RPBE//r²SCAN+rVV10 gives the reaction GeH4(g) → GeH3* + H* (dissociative adsorption; GeH3 goes to the Si adatom and H to the Si rest atom) at an adatom and the nearest rest atom (bare Si and bare Si) on clean Si(111)-2×2 with adatoms (1.54 nm² cell) (remark: not checked against measurements) an adsorption energy before reaction (negative if bound) of 0.14 eV and a reaction energy (from the separated reactants to the product) of -1.53 eV.
HSE06-D3(BJ)//r²SCAN+rVV10 with a ωB97M-V cluster correction predicts that the etch step (*O)3Si(OH) + HCOOH(g) → (*O)2Si(OCHO)(OH) + *OH (HCOOH breaking the Si-O back bond) on amorphous SiO2 with a surface OH concentration of 4.1 × 10¹⁴ cm⁻² (four-coordinate Si site, Si-O = 1.59/1.62/1.64/1.65 Å in the initial state, 1.62 Å bond dissociates, 1.45 nm² periodic cell) (remark: not checked against measurements; one patch of a glass that a learned potential made; one site of one small amorphous model; the surface is metastable, as it has a lower form) has an adsorption energy before reaction (negative if bound) of -0.90 eV and a reaction energy (from the separated reactants to the product) of 0.43 eV.
HSE06-D3(BJ)//r²SCAN+rVV10 with a ωB97M-V cluster correction gives the reaction Si2H6(g) → SiH3* + SiH3* (dissociative adsorption; SiH3 goes to the Ge atom and SiH3 to the Si atom) at the two atoms of one dimer (bare Ge and bare Si) on Ge(001)-(2×1):H surface, apart from the reacting sites (cell cross-section 2.56 nm² parallel to the surface) (remark: not checked against measurements) an adsorption energy before reaction (negative if bound) of -0.65 eV and a reaction energy (from the separated reactants to the product) of -2.50 eV.